Computed values

orthorhombic MnP in Pnma, (001) surface, 8.8 Å film by LDA → magnetic moment 0.8 μB per atom
Sn$_{3}$SiGe$_{4}$ in P3m1, No. 156, neutral missing Ge atom (v$_{Ge}$) (site 3 of 4), 32 atoms per supercell, pure elements as reference by optB88-vdW (remark: doubtful: it includes the strain energy of another functional's geometry) → ΔE$_{f}$ 1.1 eV
ThTl$_{3}$ in Pm$\bar{3}$m, No. 221, (111)-oriented surface, film 11.0 angstroms in thickness by optB86b-vdW → vacuum work function 3.9 eV
GeSi$_{5}$N$_{8}$ in I$\bar{4}$, No. 82, neutral missing Si atom (v$_{Si}$) (site 1 of 2), periodic cell with 28 atoms by PBE → cell spin magnetic moment 4 μ_B, maximum local spin moment 0.436 μ_B